Simulation summary

orthorhombic cobalt monosilicide (Pnma, orthorhombic) (+0.5% [010] uniaxial strain) was studied in DFT (PBEsol), where its DOS near EF (about ±0.2 eV) equals 0.594 states/eV per atom, its E_strain equals 0.055 meV atom⁻¹ and its applied uniaxial stress (σ > 0 for tension) equals 0.435 GPa.
Within r2SCAN meta-GGA, orthorhombic Ni2W (Immm, orthorhombic) is found to have a DOS near EF (about ±0.2 eV) of 0.567 states/eV per atom, a mean magnitude of the group velocity on the Fermi surface of 4.356 10⁵ m/s, a G_VRH of 110.0 GPa, a modulus of elasticity (Hill average) of 291.1 GPa, a Poisson's ratio (Voigt–Reuss–Hill average) of 0.323 and a longitudinal wave speed cL in a polycrystal of 5.536 km s⁻¹.
Within r2SCAN meta-GGA, HfAu4Si (Cmmm) is found to have a DOS near EF (about ±0.2 eV) of 0.198 states/eV per atom, an isotropically averaged Drude plasma energy of 4.042 eV and a mean ρ0 × λ over crystal directions of 23.54 10⁻¹⁶ Ω m².
Within HSE06 hybrid DFT, tetragonal Cu2HfTiGe4 (P4mm, tetragonal) is found to have a DOS near EF (about ±0.2 eV) of 0.361 states/eV per atom.